Computed values

Experimentally, AgGaS2 (I-42d) has a C33 of 75.8 GPa (tetragonal, single crystal, 298 K), a C44 of 24.1 GPa (chalcopyrite, Brillouin scattering) and a C66 of 30.8 GPa (tetragonal, single crystal, 298 K). When chalcopyrite AgGaS2 is calculated with HSE06+D3, the elastic tensor component C33 is 83.0 GPa, the elastic tensor component C44 is 23.7 GPa and the elastic tensor component C66 is 34.2 GPa.

Experimentally, HfC (Fm-3m) has a C44 of 180 GPa (B1 NaCl, 298 K). When rock-salt HfC [Fm-3m] is calculated with vdW-DF-cx, the elastic tensor component C33 is 549 GPa, the elastic tensor component C44 is 171 GPa and the elastic tensor component C66 is 171 GPa.